Mo3 Se3 Te5 W1 (P1, no. 1), Br atom occupying a Te lattice site (site 2 of 5), 1/10 substitution | r2SCAN | total magnetic moment per cell: 1 Bohr magnetons | maximum local spin moment: 0.331 Bohr magnetons
Cs1 S2 Sc1 (R3m, no. 160), Sb atom occupying a S lattice site (site 2 of 2), 1/14 substitution | r2SCAN | total magnetic moment per cell: 1 Bohr magnetons | maximum local spin moment: 0.395 Bohr magnetons